## WMo3Te8 (Pmm2), -1% biaxial strain in the (010) plane
rev-vdW-DF2 results
calculated band gap Eg: 0.75 eV

## ordered Ge0.25Si0.75O2 (P-4)
MACE-MPA-0 (machine-learned potential) results
cell volume per atom: 15.9 Å3/atom

## MgB2TiO6 (R-3)
HSE03 results
calculated smallest valence-to-conduction band gap at the same k-point: 4.435 eV

## CdSnO2 (P4mm)
vdW-DF-cx results
remark: doubtful: it relaxed to a cell whose proportions differ from the given one's by over 8%
elastic stiffness c11: 49.66 GPa
elastic stiffness c12: 80.56 GPa
elastic stiffness c13: 24.46 GPa
elastic stiffness c33: 29.36 GPa
elastic stiffness c44: -4.18 GPa

## ordered Hg0.5Zn0.5S0.5Se0.5 (R3m)
HSE06@PBE results
calculated smallest valence-to-conduction band gap at the same k-point: 1.209 eV

## InAl5P2As4 (Pmm2), +1.2% biaxial strain in the (010) plane
DFT (PBEsol) results
mh* (harmonic average over directions): 0.233 mₑ
E_strained − E_unstrained: 2.928 meV/atom
⟨σ∥⟩ (tension positive): 1.740 GPa

## Heusler LaAg2In, biaxially strained by +1.5% in the (110) plane
r2SCAN meta-GGA results
calculated density: 8.242 g/cm^3
mean nearest-neighbor separation: 3.086 Å
min. In–1NN distance: 3.072 Å
distance from In to its farthest first-shell neighbor: 3.193 Å
perpendicular strain ε⊥ along the (110) normal: -1.639 %

## Cd2HgSeTe2 (P3m1)
PET-OMat-S+D3(BJ) (machine-learned potential) results
bulk modulus B0: 42 GPa